First-principles data

Calculations on W on Ga's site with added H near the interface of amorphous SiO2 on amorphous InGaZnO4 (model 2) (a-InGaZnO4 side of interface 1, d = 6.8 Å) with HSE06 (remark: one site in one model; includes a wider rearrangement of the stack; an unsure charge correction; not checked against measurements) yield an Eb(H) referenced to H interstitial 5.0 Å inside a-InGaZnO4, bound > 0, EF = EV of a-InGaZnO4 of 0.78 eV and a binding energy of H relative to interstitial H at 5.0 Å into the amorphous InGaZnO4, positive for bound, EF at the a-InGaZnO4 CBM of 0.78 eV.